Measurements on Pb2NbO2(SeO3)2Cl (monoclinic) find a band gap of 3.67 eV. B3LYP gives Pb2NbO2(SeO3)2Cl [P2_1, No. 4] (on the r2SCAN structure) a computed band gap of 3.97 eV. Experiment gives Al2O3 (R-3c) a band gap of 8.7 eV (hR10, ceramic, >99% purity). HSE06 predicts that alpha-Al2O3 [R-3c] has a computed band gap of 8.13 eV. When B6P (R-3m) is measured, the band gap is 3.3 eV (boron carbide type, 300 K, indirect, E perpendicular to c, optical absorption). an optimally tuned hybrid predicts that B6P [R-3m] (on the r2SCAN structure) has a computed band gap of 3.45 eV. QSGW with the vertex predicts that Cs2Hg3I8 [Cm, No. 8] (on the r2SCAN+rVV10 structure) has a computed band gap of 3.55 eV. As measured, Sb2Se3 (Pnma) has a band gap of 1.2 eV (orthorhombic, 0 K, approximate). r2SCAN0 gives orthorhombic Sb2Se3 a computed band gap of 2.28 eV. evGW0 gives BaHgS2 [Pmc2_1, No. 26] (on the r2SCAN+rVV10 structure) a computed band gap of 2.37 eV. As measured, K4Nb6O17 (Pna21) has a band gap of 3.4 eV (layered structure). HLE17 predicts that K4Nb6O17 [Pna2_1, No. 33] (on the r2SCAN structure) has a computed band gap of 2.94 eV. In experiments on ScN (Fm-3m), the band gap is 0.9 eV. MS2 predicts that rock-salt ScN [Fm-3m] has a computed band gap of 0.22 eV.